Computed values

a-InGaZnO$_{4}$ (low density, 4.75 g/cc), In atom (bonded to 5 O at 2.05 to 2.27 Å), defect-free, quenched sample 1; LAK on r2SCAN geometries (remark: such values missed their lab check, which had only other elements; a learned potential made the glass); nuclear quadrupole interaction constant C_Q(¹¹⁵In): 203 MHz